Simulation summary

Within r2SCAN meta-GGA, Ta4Mo (space group I4/mmm, #139) is found to have an interband ε2 (0.5 eV) of 43, an interband ε2 (0.75 eV) of 21, an interband ε2 (1 eV) of 17, an interband ε2 (1.25 eV) of 11, an interband ε2 (1.5 eV) of 10 and an interband ε2 (2 eV) of 15.

Sc4Au5Al (space group P4/mmm) was studied in r2SCAN meta-GGA, where its interband ε2 (0.5 eV) equals 86, its interband ε2 (0.75 eV) equals 40, its interband ε2 (1 eV) equals 27, its interband ε2 (1.25 eV) equals 18, its interband ε2 (1.5 eV) equals 15 and its interband ε2 (2 eV) equals 9.5.

Ta3MoZn8 (space group P3m1, #156) was studied in r2SCAN meta-GGA, where its interband ε2 (0.5 eV) equals 46, its interband ε2 (0.75 eV) equals 38, its interband ε2 (1 eV) equals 36, its interband ε2 (1.25 eV) equals 39, its interband ε2 (1.5 eV) equals 32 and its interband ε2 (2 eV) equals 22.

VRh2Ir (space group Amm2, #38) was studied in r2SCAN meta-GGA, where its interband ε2 (3 eV) equals 31 and its interband ε2 (5 eV) equals 8.3.

LaRhZnIn3 (space group Pmma, #51) was studied in r2SCAN meta-GGA, where its interband ε2 (3 eV) equals 14 and its interband ε2 (5 eV) equals 7.2.

LaNiPdGa (space group R3m, #160) was studied in r2SCAN meta-GGA, where its interband ε2 (0.5 eV) equals 63, its interband ε2 (0.75 eV) equals 30, its interband ε2 (1 eV) equals 22, its interband ε2 (1.25 eV) equals 18, its interband ε2 (1.5 eV) equals 18 and its interband ε2 (2 eV) equals 17.

Within r2SCAN meta-GGA, Ca5Ag2Al (space group I4/mcm) is found to have an interband ε2 (3 eV) of 2.6 and an interband ε2 (5 eV) of 3.7.

Within r2SCAN meta-GGA, YNi5Si2 (space group Immm, #71) is found to have an interband ε2 (3 eV) of 9.5 and an interband ε2 (5 eV) of 6.9.